Crystal  Symmetry  Theory  Density [g/cm³]  ⟨d_NN⟩ [angstrom]  a-axis lattice constant [angstrom]  Cell length c [angstrom]  Average of the 12 shortest interatomic distances from the Ba site [angstrom]
Ba2 Bi1 Nb1 O6  P4/mmm, tetragonal  GGA-PBE  6.890  2.269  4.329  8.651  3.062